First-principles data

At the r²SCAN level, an O vacancy near the interface of amorphous SiO2 on amorphous InGaZnO4 (0.8 Å into the amorphous InGaZnO4 from interface 1) (remark: one site in one model; one charge is only metastable; the glass itself may hold the carrier; includes a wider rearrangement of the stack; an unsure charge correction; a lower structure may be missing; the same calculation in HSE06 missed its lab check) shows a (+2/0) charge transition level above the VBM of amorphous InGaZnO₄ of 2.26 eV.